Calculated properties

With r2SCAN+D3(BJ), we obtain for ordered BeI1.25Br0.75 (P1) (at 1.5 gigapascals) a longest distance from Be to its first shell of neighbours of 2.403 Å and a change in volume of -10.74 %.
With PBE+D3(BJ), we obtain for BeBr2 (Ibam) (-1.2% uniaxial strain along [001]) a longest distance from Be to its first shell of neighbours of 2.186 Å and a mean transverse strain of 0.272 %.
With PBE, we obtain for Be10ZnCdO12 (P1) (+3% biaxial strain in the (010) plane) a longest distance from Be to its first shell of neighbours of 2.004 Å and a strain normal to the (010) plane of -2.142 %.
With r2SCAN, we obtain for Be2ZnF6 (C222) (+1.6% biaxial strain in the (001) plane) a longest distance from Be to its first shell of neighbours of 1.553 Å and a strain normal to the (001) plane of -2.381 %.